{"formula": "hexagonal ScPdGa", "sg": "P-62m, #189", "xc": "PET-OMat-S (machine-learned potential)", "bulk modulus B [GPa]": 104}
{"formula": "tetragonal Au3AgIn5", "sg": "I-4m2, #119", "xc": "PET-OMat-S (machine-learned potential)", "bulk modulus B [GPa]": 54}
{"formula": "Mg3CdZn2Te6", "sg": "Cm", "xc": "GGA-PBEsol", "bulk modulus B [GPa]": 41}
{"formula": "tetragonal Pt2AuGa2", "sg": "P4/mbm, #127", "xc": "GGA-PBEsol", "bulk modulus B [GPa]": 187}
{"formula": "orthorhombic Ti3NiAl6", "sg": "Amm2, #38", "xc": "MEAM (force field)", "bulk modulus B [GPa]": 124}
{"formula": "tetragonal RbMgSb", "sg": "P4/nmm, #129", "xc": "GGA-PBEsol", "bulk modulus B [GPa]": 22}
{"formula": "SrAuP", "sg": "I41md", "xc": "MACE-MPA-0 (machine-learned potential)", "bulk modulus B [GPa]": 62}
{"formula": "rhombohedral Ga4AlAs3Sb2", "sg": "R3m, #160", "xc": "GGA-PBEsol", "bulk modulus B [GPa]": 60}
{"formula": "monoclinic Pt2Ni5Al7", "sg": "P2/m, #10", "xc": "SevenNet-l3i5 (machine-learned potential)", "bulk modulus B [GPa]": 167}
{"formula": "rhombohedral ScPd4Ga2Al", "sg": "R-3m, #166", "xc": "PET-OMat-S (machine-learned potential)", "bulk modulus B [GPa]": 129}
{"formula": "FeSeO4", "sg": "Pmn21", "xc": "GGA-PBEsol", "remark": "not the ground state", "bulk modulus B [GPa]": 84}
{"formula": "In2Cu2Sn", "sg": "C2/c", "xc": "GGA-PBEsol", "bulk modulus B [GPa]": 76}
{"formula": "Sr2MgS2I2", "sg": "I4/mmm", "xc": "HSE", "bulk modulus B [GPa]": 36}
{"formula": "monoclinic Bi2Sb4Se3Te6", "sg": "Cm, #8", "xc": "PET-MAD-S 1.6+D3(BJ) (machine-learned potential)", "bulk modulus B [GPa]": 31}
{"formula": "monoclinic Mo2W3Al", "sg": "Cm, #8", "xc": "EAM (force field)", "bulk modulus B [GPa]": 242}
{"formula": "BaSrCa2Zn2N4", "sg": "Amm2", "xc": "HISS", "bulk modulus B [GPa]": 75}
{"formula": "orthorhombic KInSe", "sg": "Cmcm, #63", "xc": "GGA-PBEsol", "bulk modulus B [GPa]": 26}
{"formula": "cubic LaCu4In", "sg": "F-43m, #216", "xc": "GGA-PBEsol", "bulk modulus B [GPa]": 106}
{"formula": "MgTlO6I", "sg": "P312", "xc": "GGA-PBEsol", "bulk modulus B [GPa]": 121}
{"formula": "triclinic Ru4TaNb3C6", "sg": "P1, #1", "xc": "PET-OMat-S (machine-learned potential)", "bulk modulus B [GPa]": 186}
{"formula": "orthorhombic Ag3AuAl4O8", "sg": "Imm2, #44", "xc": "SevenNet-l3i5 (machine-learned potential)", "bulk modulus B [GPa]": 157}
{"formula": "monoclinic CdHgZn2TeSe3", "sg": "Pm, #6", "xc": "GAM", "bulk modulus B [GPa]": 36}
{"formula": "monoclinic CsRbAg6Te4", "sg": "C2/m, #12", "xc": "MACE-MPA-0 (machine-learned potential)", "bulk modulus B [GPa]": 12}
{"formula": "trigonal BaSc2S3", "sg": "P-3m1, #164", "xc": "SevenNet-0 (machine-learned potential)", "bulk modulus B [GPa]": 66}
{"formula": "rock-salt YBi", "sg": "Fm-3m", "xc": "r²SCAN", "bulk modulus B [GPa]": 58}
{"formula": "trigonal BaIrAlO6", "sg": "P312, #149", "xc": "MACE-MPA-0+D3(BJ) (machine-learned potential)", "bulk modulus B [GPa]": 92}
{"formula": "scheelite-type strontium tungstate", "xc": "r²SCAN", "bulk modulus B [GPa]": 74, "expt.": "bulk modulus = 64 GPa"}
{"formula": "orthorhombic Fe5Pt2PdNi2", "sg": "Pmmm, #47", "xc": "EAM (force field)", "bulk modulus B [GPa]": 165}
{"formula": "Zr2N2O", "sg": "I4/mmm", "xc": "SevenNet-l3i5+D3(BJ) (machine-learned potential)", "bulk modulus B [GPa]": 146}
{"formula": "monoclinic HfZr7O4", "sg": "Cm, #8", "xc": "GGA-PBEsol", "bulk modulus B [GPa]": 171}
{"formula": "W6Ag", "sg": "C2/m", "xc": "GGA-PBEsol", "bulk modulus B [GPa]": 290}
{"formula": "tetragonal NbVNi12In2", "sg": "I4/mmm, #139", "xc": "MACE-MPA-0 (machine-learned potential)", "bulk modulus B [GPa]": 175}